First-principles data

ωB97M-V/C-PCM//B3LYP-D4 with no outer waters run on [Zr(OH)2(H2O)6]²⁺ + H2O2 = [Zr(O2)(H2O)6]²⁺ + 2 H2O (aqueous), ligand, in any protonation state: peroxide (remark: not checked against measurements, and ωB97M-V/SMD's mean absolute error on binding constants is 8.1 log units) finished: decimal logarithm of the equilibrium constant K at 25 °C = 2.9
ωB97M-V/SMD//B3LYP-D4 with 12 explicit outer waters run on [Hf(OH)2(H2O)6]²⁺ + C5H8O2 = [Hf(C5H7O2)(OH)(H2O)4]²⁺ + 3 H2O (aqueous), ligand, in any protonation state: acetylacetonate (remark: not checked against measurements, and ωB97M-V/SMD's mean absolute error on binding constants is 1.8 log units) finished: decimal logarithm of the equilibrium constant K at 25 °C = 8.2, standard-state reaction Gibbs free energy (25 °C) = -46.5 kJ mol⁻¹
DLPNO-CCSD(T)/CBS//B3LYP-D4 plus ωB97M-V/SMD solvation with no outer waters run on equilibrium in water between reactants [B(OH)4]⁻ + HF and products [BF(OH)3]⁻ + H2O (remark: not checked against measurements, and ωB97M-V/SMD's mean absolute error on binding constants is 8.1 log units) finished: decimal logarithm of the equilibrium constant K at 25 °C = 10.0
ωB97M-V/SMD//B3LYP-D4 with 12 explicit outer waters plus a DLPNO-CCSD(T) correction found without them run on [Hf(OH)2(H2O)6]²⁺ + C2H5NO2 = [Hf(C2H5NO2)(OH)2(H2O)3]²⁺ + 3 H2O (aqueous), ligand, in any protonation state: glycinate (remark: not checked against measurements, and ωB97M-V/SMD's mean absolute error on binding constants is 1.8 log units) finished: decimal logarithm of the equilibrium constant K at 25 °C = 6.8
LC-ωPBE-D3(BJ)/SMD//B3LYP-D4 with no outer waters run on exchange equilibrium [Ge(OH)6]^2- + C2H4O2 <=> [Ge(C2H3O2)(OH)5]^2- + H2O in aqueous medium, ligand, in any protonation state: acetate (remark: not checked against measurements, and ωB97M-V/SMD's mean absolute error on binding constants is 8.1 log units) finished: decimal logarithm of the equilibrium constant K at 25 °C = 6.9
r²SCAN-D4/SMD//B3LYP-D4 with 12 explicit outer waters run on the aqueous equilibrium [VO(OH)3] + C2H5NO2 ⇌ [VO2(C2H4NO2)(H2O)] + H2O, ligand, in any protonation state: glycinate (remark: not checked against measurements, and ωB97M-V/SMD's mean absolute error on binding constants is 1.8 log units) finished: decimal logarithm of the equilibrium constant K at 25 °C = -1.5
PBE0-D3(BJ)/SMD//B3LYP-D4 with no outer waters run on [Ge(OH)6]²⁻(aq) + H3PO4(aq) ⇌ [Ge(HPO4)(OH)4]²⁻(aq) + 2 H2O, ligand, in any protonation state: phosphate (remark: not checked against measurements, and ωB97M-V/SMD's mean absolute error on binding constants is 8.1 log units) finished: decimal logarithm of the equilibrium constant K at 25 °C = 24.6
LC-ωPBE-D3(BJ)/SMD//B3LYP-D4 with no outer waters run on equilibrium in water between reactants [TaO(OH)4(H2O)]⁻ + H3PO4 and products [Ta(HPO4)(OH)4(H2O)]⁻ + H2O, ligand, in any protonation state: phosphate (remark: not checked against measurements, and ωB97M-V/SMD's mean absolute error on binding constants is 8.1 log units) finished: decimal logarithm of the equilibrium constant K at 25 °C = 13.9
ωB97M-V/C-PCM//B3LYP-D4 with no outer waters and a literature proton hydration energy run on the aqueous equilibrium [TiCl(OH)(H2O)4]²⁺ + Cl⁻ + H⁺ ⇌ [TiCl2(H2O)4]²⁺ + H2O (remark: not checked against measurements, and ωB97M-V/SMD's mean absolute error on binding constants is 8.1 log units) finished: decimal logarithm of the equilibrium constant K at 25 °C = -12.1
r²SCAN-D4/SMD//B3LYP-D4 with no outer waters run on exchange equilibrium [SiO2(OH)2]^2- + C6H6O <=> [SiO2(C6H5O)(OH)]^2- + H2O in aqueous medium, ligand, in any protonation state: phenolate (remark: not checked against measurements, and ωB97M-V/SMD's mean absolute error on binding constants is 8.1 log units) finished: decimal logarithm of the equilibrium constant K at 25 °C = -0.9
DLPNO-CCSD(T)/CBS//B3LYP-D4 plus ωB97M-V/SMD solvation with no outer waters run on aqueous equilibrium [CrO2F3]⁻ + HF ⇌ [CrOF4(OH)]⁻ (remark: not checked against measurements, and ωB97M-V/SMD's mean absolute error on binding constants is 8.1 log units; a large T1 diagnostic) finished: decimal logarithm of the equilibrium constant K at 25 °C = -25.5
ωB97M-V/SMD//B3LYP-D4 with 12 explicit outer waters plus a DLPNO-CCSD(T) correction found without them run on reaction [ReO2(O2)(OH)(H2O)] + H2O2 ⇌ [ReO3(HO2)(H2O2)(H2O)] in aqueous solution, ligand, in any protonation state: peroxide (remark: not checked against measurements, and ωB97M-V/SMD's mean absolute error on binding constants is 1.8 log units; a species may have a lower form; a species often fell apart among outer waters) finished: decimal logarithm of the equilibrium constant K at 25 °C = 2.0
ωB97M-V/SMD//B3LYP-D4 with 12 explicit outer waters run on [Ge(HO2)(OH)3(H2O)](aq) + H2O2(aq) = [Ge(HO2)2(OH)2(H2O)](aq) + H2O, ligand, in any protonation state: peroxide (remark: not checked against measurements, and ωB97M-V/SMD's mean absolute error on binding constants is 1.8 log units) finished: decimal logarithm of the equilibrium constant K at 25 °C = -2.6, standard-state reaction Gibbs free energy (25 °C) = 15.1 kJ mol⁻¹
DLPNO-CCSD(T)/CBS//B3LYP-D4 plus ωB97M-V/SMD solvation with no outer waters and a literature proton hydration energy run on formation of [Ta(NO3)(OH)4(H2O)] from [TaO(OH)3(H2O)2], NO3⁻ and H⁺ in aqueous solution with release of H2O, ligand, in any protonation state: nitrate (remark: not checked against measurements, and ωB97M-V/SMD's mean absolute error on binding constants is 8.1 log units) finished: decimal logarithm of the equilibrium constant K at 25 °C = 0.2
LC-ωPBE-D3(BJ)/SMD//B3LYP-D4 with no outer waters run on [Zr(OH)2(H2O)6]²⁺ + C5H8O2 = [Zr(C5H7O2)(OH)(H2O)4]²⁺ + 3 H2O (aqueous), ligand, in any protonation state: acetylacetonate (remark: not checked against measurements, and ωB97M-V/SMD's mean absolute error on binding constants is 8.1 log units) finished: decimal logarithm of the equilibrium constant K at 25 °C = 9.0
ωB97M-V/SMD//B3LYP-D4 with no outer waters and a literature proton hydration energy run on [MoO3(OH)]⁻(aq) + Cl⁻(aq) + H⁺(aq) ⇌ [MoO3Cl]⁻(aq) + H2O (remark: not checked against measurements, and ωB97M-V/SMD's mean absolute error on binding constants is 8.1 log units) finished: decimal logarithm of the equilibrium constant K at 25 °C = 4.9, standard-state reaction Gibbs free energy (25 °C) = -27.9 kJ mol⁻¹
r²SCAN-D4/SMD//B3LYP-D4 with 12 explicit outer waters run on the aqueous equilibrium [MoO4]²⁻ + C2H5NO2 ⇌ [MoO3(C2H3NO2)]²⁻ + H2O, ligand, in any protonation state: acetohydroxamate (remark: not checked against measurements, and ωB97M-V/SMD's mean absolute error on binding constants is 1.8 log units) finished: decimal logarithm of the equilibrium constant K at 25 °C = -2.1
r²SCAN-D4/SMD//B3LYP-D4 with 12 explicit outer waters run on [Ti(OH)4(H2O)2](aq) + H4SiO4(aq) = [Ti(H3SiO4)(OH)3(H2O)2](aq) + H2O, ligand, in any protonation state: silicate (remark: not checked against measurements, and ωB97M-V/SMD's mean absolute error on binding constants is 1.8 log units) finished: decimal logarithm of the equilibrium constant K at 25 °C = 2.1
ωB97M-V/SMD//B3LYP-D4 with no outer waters run on aqueous equilibrium [B(OH)4]⁻ + C2H2O4 ⇌ [B(C2O4)(OH)2]⁻ + 2 H2O, ligand, in any protonation state: oxalate (remark: not checked against measurements, and ωB97M-V/SMD's mean absolute error on binding constants is 8.1 log units) finished: decimal logarithm of the equilibrium constant K at 25 °C = 15.4, standard-state reaction Gibbs free energy (25 °C) = -87.9 kJ mol⁻¹
r²SCAN-D4/SMD//B3LYP-D4 with 12 explicit outer waters run on the aqueous equilibrium [BF(OH)2(H2O)] + HF ⇌ [BF2(OH)(H2O)] + H2O (remark: not checked against measurements, and ωB97M-V/SMD's mean absolute error on binding constants is 1.8 log units) finished: decimal logarithm of the equilibrium constant K at 25 °C = 3.1
PBE0-D3(BJ)/SMD//B3LYP-D4 with 12 explicit outer waters run on complex formation in water (C6H6O2 + [WO4]²⁻ → [WO3(C6H4O2)(H2O)]²⁻), ligand, in any protonation state: catecholate (remark: not checked against measurements, and ωB97M-V/SMD's mean absolute error on binding constants is 1.8 log units) finished: decimal logarithm of the equilibrium constant K at 25 °C = 2.9
DLPNO-CCSD(T)/CBS//B3LYP-D4 plus ωB97M-V/SMD solvation with no outer waters run on complex formation in water (C3H4O4 + [SiO2(OH)2]²⁻ → [Si(C3H2O4)(OH)4]²⁻), ligand, in any protonation state: malonate (remark: not checked against measurements, and ωB97M-V/SMD's mean absolute error on binding constants is 8.1 log units) finished: decimal logarithm of the equilibrium constant K at 25 °C = 20.0
ωB97M-V/C-PCM//B3LYP-D4 with no outer waters run on equilibrium in water between reactants [GeF4(OH)(H2O)]⁻ + HF and products [GeF5(H2O)]⁻ + H2O (remark: not checked against measurements, and ωB97M-V/SMD's mean absolute error on binding constants is 8.1 log units) finished: decimal logarithm of the equilibrium constant K at 25 °C = 6.6
ωB97M-V/SMD//B3LYP-D4 with 12 explicit outer waters run on exchange equilibrium [MoO4]^2- + C6H8O7 <=> [MoO2(C6H5O7)(OH)]^2- + H2O in aqueous medium, ligand, in any protonation state: citrate (remark: not checked against measurements, and ωB97M-V/SMD's mean absolute error on binding constants is 1.8 log units) finished: decimal logarithm of the equilibrium constant K at 25 °C = 7.0, standard-state reaction Gibbs free energy (25 °C) = -40.0 kJ mol⁻¹
LC-ωPBE-D3(BJ)/SMD//B3LYP-D4 with no outer waters run on [VO(O2)(OH)(H2O)3](aq) + H2O2 ⇌ [VO(HO2)(O2)(H2O)](aq) + 3 H2O, ligand, in any protonation state: peroxide (remark: not checked against measurements, and ωB97M-V/SMD's mean absolute error on binding constants is 8.1 log units) finished: decimal logarithm of the equilibrium constant K at 25 °C = 9.5
PBE0-D3(BJ)/SMD//B3LYP-D4 with 12 explicit outer waters run on [Ti(OH)4(H2O)2](aq) + C2H8O7P2 ⇌ [TiO(C2H6O7P2)(H2O)3](aq) + 2 H2O, ligand, in any protonation state: 1-hydroxyethane-1,1-diphosphonate (remark: not checked against measurements, and ωB97M-V/SMD's mean absolute error on binding constants is 1.8 log units) finished: decimal logarithm of the equilibrium constant K at 25 °C = 13.2